Simulation summary

Co(acac)2 adsorbed on Si-terminated CoSi2(111) precovered with 8.1 H per nm², 1.49 nm² cell, acac: acetylacetonate by r²SCAN+rVV10//rev-vdW-DF2 (remark: the same calculation in rev-vdW-DF2 missed its lab check on clean surfaces; the layer has a lower arrangement that the search missed; may be bound too weakly, as this method favours another spin) -> adsorption energy (negative if bound) -1.77 eV
MoF6 adsorption on GaN(0001) covered by NH2 on 0.75 and NH3 on 0.25 of the top Ga atoms, adsorbed as the whole molecule, 0.95 per square nanometre by r²SCAN+rVV10 (remark: not checked against measurements; the gap nearly closes, so it's sensitive to the cell and method; the slab has an unscreened polarization field) -> adsorption energy (negative if bound) -0.48 eV
Ir(hfac)(CO)2 adsorbed on Ir(211) precovered with 4.4 Al per nm², 1.82 nm² cell, hfac: hexafluoroacetylacetonate by rev-vdW-DF2 (remark: this method missed its lab check on clean surfaces; it may split as it lands) -> adsorption energy (negative if bound) -5.51 eV
Rh(acac)(cod) adsorbed on Rh(211) precovered with 5.6 CH3 per nm², 1.78 nm² cell, acac: acetylacetonate, cod: 1,5-cyclooctadiene by RPBE//rev-vdW-DF2 (remark: the same calculation in rev-vdW-DF2 missed its lab check on clean surfaces) -> adsorption energy (negative if bound) 3.70 eV, change in adsorption energy from the clean surface (positive if weaker) 3.86 eV
NH3 on Br/Mo(321) at an Br precoverage of 7.2 atoms/nm², periodic surface cell of 1.11 square nanometres by RPBE//rev-vdW-DF2 (remark: the same calculation in rev-vdW-DF2 missed its lab check on clean surfaces) -> adsorption energy (negative if bound) -0.40 eV, change in adsorption energy from the clean surface (positive if weaker) 0.36 eV
HCHO on MeCp-covered Ru(0001) (MeCp coverage 1.9 nm⁻²), periodic surface cell of 1.59 square nanometres by r²SCAN+rVV10//rev-vdW-DF2 (remark: the same calculation in rev-vdW-DF2 missed its lab check on clean surfaces) -> adsorption energy (negative if bound) -1.71 eV
Co(Me-amd)2 adsorbed on Co/Si-terminated CoSi(100) precovered with 5.1 CH3 per nm², 1.56 nm² cell, Me-amd: N,N'-dimethylacetamidinate by rev-vdW-DF2 (remark: this method missed its lab check on clean surfaces) -> adsorption energy (negative if bound) -3.06 eV, change in adsorption energy from the clean surface (positive if weaker) 1.80 eV
AlH(CH3)2 adsorbed on Al/Ir-terminated IrAl(110) precovered with 7.8 Cl per nm², 1.02 nm² cell by rev-vdW-DF2 (remark: this method missed its lab check on clean surfaces; an adsorbed state may be short-lived; it may split as it lands) -> adsorption energy (negative if bound) -1.67 eV